Formula & Case & Theory & Remark & Energy of molecular adsorption, with negative values meaning bound [eV] \\
\hline
bare W(110) surface & MoO2Br2 adsorbed on a full inhibitor layer of (dimethylamino)trimethylsilane (bound by SiMe3(NMe2) → SiC5H14N* + ½ H2; 2.0 per nm²), supercell area of 1.48 nm² & r²SCAN+rVV10 & not checked against measurements & -4.67 \\